First-principles data

HSE12s gives TaCu₃S₂Te₂ (#35) (P = 6 GPa) a calculated smallest direct gap of 2.027 eV.

hybrid DFT (HSE06) predicts that AlZnScO₄ (#160) (+1.2% [0001] uniaxial strain) has a calculated smallest direct gap of 4.991 eV.

DFT (LDA) predicts that ordered In₀.₂₅Ga₀.₅Al₀.₂₅As (#82) has a calculated smallest direct gap of 0.573 eV.

hybrid DFT (HSE06) gives MgSiO₃ (#72) (under +3.38% shear between [001] and [010]) a calculated smallest direct gap of 6.480 eV, an energy relative to the unstrained cell of 2.626 meV/atom and a shear stress of 1.785 GPa. As measured, unstrained MgSiO3 (enstatite, Pbca) has a band gap of 8.8 eV (300 K, normal-incidence specular reflectance).

SCAN0 predicts that ordered Ga₀.₂Al₀.₈P (#119) has a calculated smallest direct gap of 3.267 eV.

DFT (PBEsol) predicts that Al₆GaBN₈ (#115) (biaxial ε∥ = +2%, (001) plane) has a calculated smallest direct gap of 2.843 eV.

mTASK gives wurtzite MgTe (P63mc) (+4.5% shear strain between [11-20] and [0001]) a calculated smallest direct gap of 5.281 eV. Experiment gives unstrained MgTe (β, wurtzite, P63mc) a band gap of 3.49 eV (direct).

DD-r2SCANH predicts that MgTe₂ (#58) has a calculated smallest direct gap of 1.520 eV.

hybrid DFT (HSE06) predicts that Ga₄In₃P₆As (#160) (lattice fixed to that of In₃Al₄P₆As) has a calculated smallest direct gap of 1.508 eV.

hybrid DFT (HSE06) gives PtZrBa₂O₆ (#225) a calculated smallest direct gap of 3.303 eV.

DD-r2SCANH predicts that TlKO₂ (#164) has a calculated smallest direct gap of 2.778 eV.

hybrid DFT (HSE06) gives CdI2-type SiS2 (P-3m1) (+3.6% shear strain between [11-20] and [0001]) a calculated smallest direct gap of 2.849 eV.